Formula; Symmetry; System; Method; Theoretical VBM–CBM gap [eV]
TaFeTe2; P3m1; -; r2SCAN+D3(BJ); 0.00
HgPo (mercury polonide); P3_121; (10-10) face, 5.3 Å film; rev-vdW-DF2; 0.54
Sc3PdGe3; C2/m; -; DFT-r2SCAN; 0.00
Th2NBiO; I-4m2; (100) face, 8.1 Å film; DFT-HSE06; 0.00
MgBeSe2; I-42d; -; MS1; 3.38
Hf2NbAl; Cmcm; (010) face, 14.8 Å film; HSEsol; 0.00
CaIr2RhAl4; R-3m; (10-10) face, 4.9 Å film; DFT-PBEsol; 0.00
L12 CrPt3; -; -; HSE12s; 0.00